Computed values

Compound  Case  Theory  Weight of Zr-centered 4d orbitals in the fragmented anion's excess-electron orbital [%]  Weight of Zr-centered 5s orbitals in the fragmented anion's excess-electron orbital [%]  Weight of F-centered 2p orbitals in the fragmented anion's excess-electron orbital [%]  r.m.s. radius of the captured electron's orbital in the anion after dissociation [Å]
gaseous ZrF4(PH3)  name: tetrafluoro(phosphine)zirconium  ωB97M-V//ωB97X-D3(BJ)  59  32  6  1.8